* La13Zn2 in P-1, No. 2: DFT (PBEsol) density of electronic states g(E) within roughly 0.4 eV on either side of the Fermi level 1.368 states/eV per atom